{"formula": "amorphous InGaZnO4 of low density (5.24 g/cm³)", "case": "O atom (bonded to 2 Ga and 1 Zn at 1.81 to 2.09 Å), defect-free, quenched sample 1", "xc": "r2SCAN", "remark": "such values missed their lab check; a learned potential made the glass", "quadrupole coupling C_Q of ¹⁷O [MHz]": 5.39, "field-gradient asymmetry η": 0.66}
{"formula": "B in place of one Cu atom in the top plane of the Cu(110) surface", "xc": "rev-vdW-DF2", "remark": "this method missed its lab check on pure metals; reference state: a whole plane shifted sideways, so it may depend on the slab's size", "segregation energy (from the like site 3.7 Å deep, negative if this site is favored) [eV]": -0.72}
{"formula": "reaction Ru(cymene)(tmm)* → Ru(cyclo[C(CH(CH3)2)CHCHC(CH2)CHCH])(tmm)* + H* on Ru(0001) precovered with 10.1 H per nm²", "case": "1.59 nm² cell, cymene: p-cymene, tmm: trimethylenemethane", "xc": "harmonic transition-state theory on r2SCAN+rVV10//rev-vdW-DF2", "remark": "the same calculation in rev-vdW-DF2 missed its lab check on clean surfaces' barriers; the search may have missed a lower arrangement of the layer; any barrier to entering the layer is left out; may be too fast, as any rise to the separated fragments isn't counted", "log10 of the reaction probability per collision from the gas (300 °C, if the layer doesn't block it)": 0.0}
{"formula": "chlorine substituting for oxygen in amorphous indium zinc oxide with In:Zn = 1:3", "case": "at an O site with original bond lengths of 1.95, 1.98 and 2.01 Å (Zn–O) and 2.22 Å (In–O)", "xc": "r2SCAN", "remark": "a learned potential made the glass; not checked against measurements; one site in one model", "reaction energy of filling the O vacancy (negative if favourable) (from ½Cl2, charge 0 when empty and +1 when filled, Fermi level at the conduction band minimum) [eV]": -2.55, "reaction energy of filling the O vacancy (negative if favourable) (from ½Cl2, charge +2 when empty and +1 when filled, Fermi level at the conduction band minimum) [eV]": -3.01}
{"formula": "amorphous Al2O3 with 7.2 OH/nm²", "case": "reaction [C6H5N]H* + AlMe2(OiPr) → [C6H5N]AlMe(OiPr)* + CH4 (AlMe2(OiPr) = isopropoxodimethylaluminium) at a full inhibitor layer of aniline (bound by aniline + OH* → C6H6N* + H2O; 4.5 per nm²), less one molecule per cell,, in-plane cell area 1.11 nm²", "xc": "r2SCAN+rVV10", "remark": "not checked against measurements; one patch of a glass that a learned potential made; the slab has a lower form", "transition-state energy (relative to the separated reactants) [eV]": -0.05, "activation barrier (from the adsorbed state) [eV]": 0.99, "reaction energy (from the separated reactants to the adsorbed products) [eV]": -1.33, "reaction energy (from the separated reactants to the separated products) [eV]": -1.36}
{"formula": "MoS2", "case": "recoiling S atom, 2H phase, one run with a 8.29 eV PKA bonded to 3 Mo atoms, 150-atom cell at 0 K, r2SCAN+rVV10 lattice constants, PKA launched ~3° off [000-1] and 128° from the vector to a bonded neighbour, aimed 0.2 Å wide of the Mo atom 4.7 Å in front", "xc": "HSE06 on r2SCAN geometries", "remark": "not checked against measurements", "potential energy over the perfect crystal's (at the trajectory's highest frame) [eV]": 7.68}
{"formula": "amorphous In-Zn-O with In:Zn = 1:1", "case": "Zn atom (bonded to 4 O at 1.90 to 2.04 Å), melt-quench model no. 1, without defects", "xc": "LAK on r2SCAN geometries", "remark": "such values missed their lab check; a learned potential made the glass", "quadrupole coupling C_Q of ⁶⁷Zn [MHz]": -25.3}
{"formula": "a 3-atom Au cluster on bare θ-TaN(0001), ending in Ta", "case": "lowest form found, unreacted with the surface", "xc": "PBEsol", "remark": "the same calculation in r2SCAN+rVV10 missed its lab check", "binding energy per atom against isolated adatoms (positive if bound) [eV]": 0.00, "energy to detach one atom as an isolated adatom [eV]": 0.02, "energy per atom relative to the bulk metal [eV]": -0.87, "binding energy per atom against free atoms (positive if bound) [eV]": 4.60}
{"formula": "polar Pca2₁ phase of ZrO2 with 3.12 cat.% Ti", "case": "stress-free cell, one SQS of composition Zr31TiO64, uniform +P to -P reversal, polar ↔ spacer layers", "xc": "r2SCAN", "remark": "not checked against measurements", "energy of the reversed state relative to the start, with the dopants left in place [meV per formula unit]": 0.0, "spontaneous polarization (half the charge switched along c) [μC/cm²]": 50.5}
{"formula": "Mo self-diffusion along the Σ17 (530)[001] symmetric tilt grain boundary in bcc Mo", "xc": "RPBE", "remark": "the same calculation in r2SCAN missed its lab check", "activation energy including any defect formation (along [001]) [eV]": 2.13, "activation energy including any defect formation (along [3-50]) [eV]": 2.27}
{"formula": "GaNi2Sc", "sg": "No. 225", "xc": "PBEsol + Boltzmann transport", "remark": "the same calculation in r2SCAN missed its lab check; the phonons aren't converged", "electron mean free path at 295 K, as ρλ over the phonon-limited resistivity [nm]": 4.45, "current-weighted electron mean free path at 295 K [nm]": 5.01}
{"formula": "the gas-phase ion-pair formation e⁻ + HNSi → NH⁻ + Si⁺ + e⁻", "case": "parent molecule: iminosilylene", "xc": "ωB97M-V//ωB97X-D3(BJ)", "remark": "not checked against measurements", "thermochemical threshold energy at 0 K [eV]": 14.19}
{"formula": "monoclinic (P21/c) HfO2 with Al on 3.12% of the cation sites, Sc on 3.12% of the cation sites and compensating vacancies on 1.56% of the O sites", "case": "stress-free, one quasi-random Hf30AlScO63 cell", "xc": "r2SCAN+rVV10", "mean Bader charge of Al [e]": 2.59, "mean Bader charge of Hf [e]": 2.72, "mean Bader charge of Sc [e]": 2.12, "mean Bader charge of O [e]": -1.37}
{"formula": "gas-phase dissociative ionization e⁻ + GaCl3(py) → GaCl2(py) + Cl⁺ + 2 e⁻", "case": "py: pyridine", "xc": "PBE0-D3(BJ)//ωB97X-D3(BJ)", "remark": "not checked against measurements", "thermochemical threshold energy at 0 K [eV]": 17.40}
{"formula": "Hf2Si", "sg": "No. 140", "case": "r2SCAN-relaxed structure", "xc": "HSE06", "ballistic conductance per area (across the (001) plane) [×10¹⁵ S/m²]": 0.483, "ballistic conductance per area (across the (100) plane) [×10¹⁵ S/m²]": 0.252, "ballistic conductance per area (across the (110) plane) [×10¹⁵ S/m²]": 0.246, "ballistic conductance per area (across the (101) plane) [×10¹⁵ S/m²]": 0.423, "ballistic conductance per area (across the (111) plane) [×10¹⁵ S/m²]": 0.385}
{"formula": "amorphous In-Ga-Zn-O (In:Ga:Zn = 4:2:3)", "case": "In atom (neighbours O at 2.05, 2.12, 2.15, 2.17 and 2.25 Å; nearest metal Zn at 3.12 Å), melt-quench model no. 6, without defects", "xc": "r2SCAN", "remark": "not checked against measurements; a learned potential made the glass", "initial-state In 1s binding-energy shift (relative to its element's mean in the defect-free film) [eV]": 0.18}
{"formula": "acetone adsorbed on amorphous SiO2 with 4.1 Si-CH3 per nm²", "case": "coverage 0.69 per nm², reacted: C4H9O (with CH3 from the surface, on Si)", "xc": "ωB97M-V//r2SCAN+rVV10", "remark": "not checked against measurements; one small patch, and a learned potential made the glass; other products may be lower", "reactive adsorption energy from the gas (negative if exothermic) [eV]": -1.68}
{"formula": "MoOCl4 on the Mo/Si-terminated (110) surface of tetragonal MoSi2", "xc": "detailed balance with unit sticking on rev-vdW-DF2", "remark": "this method missed its lab check on binding energies", "log10 of the desorption rate constant in s⁻¹ (200 °C)": -34.2, "log10 of the desorption rate constant in s⁻¹ (300 °C)": -25.2, "log10 of the desorption rate constant in s⁻¹ (400 °C)": -18.9}
{"formula": "gas-phase HfCl(NH2)2 fragmentation yielding HfCl(NH2) and NH2", "xc": "CCSD(T)//ωB97X-D3(BJ)", "remark": "not checked against measurements; the spin-orbit correction may lower a closed shell slightly too much", "bond dissociation energy at 0 K [eV]": 4.30}
{"formula": "dielectric stack of HfO2 on nitrided SiO2 on the (001) surface of silicon", "case": "Si atom (bonded to 3 Si at 2.31 to 2.44 Å; 0.0 Å from the defect's centre; 0.8 Å into the Si from the Si/SiO2 interface at the channel's lower face) at a Si dangling bond (backed by three Si) (charge +1; 0.8 Å into the Si from the Si/SiO2 interface at the channel's lower face) in a stack", "xc": "HSE06", "remark": "one small model of the interface", "intrinsic-atomic-orbital (IAO) charge of Si (ground state) [e]": 0.23}
{"formula": "a-Si:H with 10 at.% H (H12Si108 model)", "case": "one N2 molecule, at the minimum-energy site of one simulation cell, centre 2.61 Å from the closest atom of the guest-free glass, closest contact N···H = 2.57 Å", "xc": "r2SCAN+rVV10", "remark": "not checked against measurements; a learned potential made the glass; for the intact gas, which may also react with the glass", "solution energy (from the free gas, negative if bound) [eV]": -0.26, "zero-point correction to the solution energy [eV]": 0.03}
{"formula": "reaction Ti(N(CH3)2)4(g) + 2 SiCl4(g) + 2 H2(g) → TiSi2(s) + 4 CH3NCH2(g) + 8 HCl(g)", "xc": "ωB97M-V with measured sublimation enthalpies and rev-vdW-DF2's formation energy of the solid", "remark": "this method missed its lab check", "reaction enthalpy at 298 K [eV]": 9.77}
{"formula": "elementary step Al(C2H5)F* → Al(C2H5)* + F* on the Al-terminated (110) surface of γ-TiAl", "xc": "RPBE//rev-vdW-DF2", "remark": "this method puts whole depositions too far uphill", "reaction energy (each species adsorbed separately) [eV]": 0.31}
{"formula": "planar-constrained hexagonal h-GaN doped with Zr on 6.25% of cation sites and charge-balanced by 2.08% cation vacancies", "case": "relaxed lattice parameters and positions (zero stress), one Ga44Zr3N48 SQS, no configurational averaging", "xc": "r2SCAN+rVV10", "volume per cation site [Å³]": 22.67, "c/a ratio": 1.427}